Computed values

HSE run on Pt4SSe4Te3 (P1, triclinic), P_Se defect (site 4 of 4), 1 in 8 (remark: doubtful: the average over energy may be far from the value at the Fermi level itself, and can even change the other way) finished: electronic DOS in a window of about ±0.4 eV centered on the Fermi energy = 0.176 states/eV per atom
MS-B86bl run on MnAu6Ag2 (C2/m, monoclinic), (1 0 0) slab, 8.6 Å film (remark: doubtful) finished: near-EF spin polarization = 1.58 %
r²SCAN run on SrCa2Ir (Cmcm, orthorhombic), (0 0 1) slab, 4.6 Å film finished: mean distance to the closest neighbouring atom = 2.942 Å, z_max − z_min of the slab's atomic positions = 3.440 Å, minimum distance between any two atoms = 2.824 Å
r²SCAN run on SrGa2B2O7 (Cmcm, orthorhombic), N_O defect (site 4 of 4), 7.14% N finished: cell spin magnetic moment = 1 μ_B, maximum spin magnetic moment on a single atom = 0.488 μ_B
DFT-LDA run on Au2Sn2Sb (Cmc21, orthorhombic), Pb_Sn defect (next to 3 Au and 1 Sb), 1 in 12 (remark: doubtful: it includes the strain energy of another functional's geometry) finished: substitution energy = 0.18 eV
r²SCAN run on C14 Nb2Ni3Si, neutral Nb_Ni defect, 36-atom cell finished: electronic DOS in a window of about ±0.4 eV centered on the Fermi energy = 1.071 states/eV per atom
HSE run on RhPtSi (F-43m, cubic), neutral v_Si defect, 48-atom cell finished: electronic DOS in a window of about ±0.4 eV centered on the Fermi energy = 0.332 states/eV per atom
HISS run on LaRhAsF (P4/nmm, tetragonal), (1 0 1) slab, 10.9 Å film (remark: doubtful: the average over energy may be far from the value at the Fermi level itself, and can even change the other way) finished: electronic DOS in a window of about ±0.2 eV centered on the Fermi energy = 0.188 states/eV per atom
HSE run on In3GaAl3N7 (Cm, monoclinic), neutral N_i defect, 42-atom cell finished: calculated widest DOS gap near the Fermi level EF = 1.383 eV, calculated energy gap between occupied and unoccupied states = 1.383 eV, cell spin magnetic moment = 1 μ_B, maximum spin magnetic moment on a single atom = 0.246 μ_B
HSE run on Y3Pd4Ga4 (C2/m, monoclinic), Cd_Ga defect, 1 in 12 finished: electronic DOS in a window of about ±0.4 eV centered on the Fermi energy = 0.442 states/eV per atom
GGA-PBEsol run on HgIn2PbCl4 (C2/m, monoclinic), Cd_In defect, 1 in 6 finished: substitution energy = 0.54 eV
GGA-PBEsol run on Ba8Pt2Pd3 (C2/m, monoclinic), neutral v_Pd defect (site 1 of 2), 26-atom cell, from the pure elements finished: E_f = 0.36 eV
rev-vdW-DF2 run on Hf3TiSe8 (R-3m) finished: electronic DOS in a window of about ±0.4 eV centered on the Fermi energy = 0.196 states/eV per atom
r²SCAN run on Mg3Zn5O8 (Pm, monoclinic), neutral v_O defect (site 4 of 8), 32-atom cell, from the pure elements finished: E_f = 4.25 eV
HSE run on Li2SrAsH (Cmcm) finished: calculated smallest valence-to-conduction band gap at the same k-point = 2.170 eV
HSE run on VMo2C2 (R-3m, rhombohedral) finished: calculated energy gap = 0.00 eV
rSCAN run on brownmillerite Sr2In2O5 (Ima2), P substituting for O (site 1 of 3), 1 in 20 finished: calculated widest DOS gap near the Fermi level EF = 0.918 eV, calculated energy gap between occupied and unoccupied states = 0.524 eV
GGA-PBEsol run on Ta3Mo5 (I4/mmm, tetragonal), (1 0 0) slab, 9.0 Å film finished: electronic DOS in a window of about ±0.2 eV centered on the Fermi energy = 0.805 states/eV per atom
MACE-MPA-0 (machine-learned potential) run on Nb5WMn4 (P4/mmm, tetragonal), (1 0 1) slab, 12.0 Å film finished: surface formation energy = 2.57 J m⁻²
DFT-LDA run on AuCoS2 (P63/mmc), (11-20) surface, 5.0 Å film (remark: doubtful: it includes the strain energy of another functional's geometry) finished: surface formation energy = 1.27 J m⁻²
GGA-PBEsol run on Mg2PbSnSe4 (Pmm2), neutral Pb-on-Sn antisite, 32-atom cell, from the pure elements finished: E_f = -0.21 eV
DFT-LDA run on HgZn2S3 (P3m1, trigonal) finished: average electron effective mass = 0.11 m0
r²SCAN run on Sc5CoAg4 (P4/mmm, tetragonal), (1 1 0) slab, 6.9 Å film finished: WF = 3.54 eV
HISS run on Ba2Ir2S3O (Pm, monoclinic) finished: calculated energy gap = 0.00 eV
HSE run on MgZnSiO4 (Pmc21, orthorhombic), neutral Zn_Mg defect, 28-atom cell finished: calculated widest DOS gap near the Fermi level EF = 5.179 eV, calculated energy gap between occupied and unoccupied states = 5.179 eV
HSE run on strontium hexafluorogermanate (R-3m, rhombohedral), (11-20) slab, 3.6 Å film finished: calculated smallest valence-to-conduction band gap at the same k-point = 8.509 eV
r²SCAN run on Sr2InAs2 (Cmc21, orthorhombic) (remark: doubtful: it includes the strain energy of another functional's geometry) finished: ΔEf = -1.01 eV/atom
r²SCAN run on SrMg3La2 (P4/mmm), (110) surface, 11.3 Å film finished: electronic DOS in a window of about ±0.2 eV centered on the Fermi energy = 1.030 states/eV per atom
GGA-PBEsol run on SrAgVTe3 (P21/m) finished: electronic DOS in a window of about ±0.4 eV centered on the Fermi energy = 0.508 states/eV per atom, near-EF spin polarization = 86.99 %, maximum spin magnetic moment on a single atom = 2.131 μ_B
GGA-PBEsol run on Ir2Ni (I4/mmm), (001) surface, 21.6 Å film finished: WF = 5.74 eV
PBEsol+DMFT run on Ti2RuRh (Fm-3m, cubic), neutral v_Ru defect, 32-atom cell finished: largest long-lived d-shell local moment in the paramagnetic state = 0.137 μ_B, maximum short-time (τ = 0) d-shell moment = 1.584 μ_B
TM run on Sb5Se8 (F-43m, cubic), (0 0 1) slab, 5.8 Å film finished: electronic DOS in a window of about ±0.2 eV centered on the Fermi energy = 0.342 states/eV per atom